DFT results

VSbSe3 (No. 62) by r2SCAN+rVV10 => opposite-spin valence band edge below the VBM 0.39 eV, CBM offset between the two spin channels 0.34 eV
Li4MnTiO6 (C2) by r2SCAN+U => opposite-spin valence band edge below the VBM 0.15 eV, CBM offset between the two spin channels 0.52 eV
Rb3AcPu2Te6 (No. 12) by r2SCAN+rVV10 => opposite-spin valence band edge below the VBM 0.75 eV, CBM offset between the two spin channels 1.10 eV
InPuSnCl6 (No. 102) by r2SCAN+U => opposite-spin valence band edge below the VBM 0.23 eV, CBM offset between the two spin channels 1.48 eV
MnGe2O6 (P42/mnm) by r2SCAN+U => opposite-spin valence band edge below the VBM 0.11 eV, CBM offset between the two spin channels 0.64 eV
Li4CrO(PO4)2 (No. 2) by r2SCAN+U => opposite-spin valence band edge below the VBM 0.78 eV, CBM offset between the two spin channels 1.92 eV
Rb3UPu2Te6 (C2/m) by r2SCAN+rVV10 => opposite-spin valence band edge below the VBM 1.23 eV, CBM offset between the two spin channels 1.00 eV
C22H42N4NiO6 (No. 2) by r2SCAN+rVV10 => opposite-spin valence band edge below the VBM 0.89 eV, CBM offset between the two spin channels 1.07 eV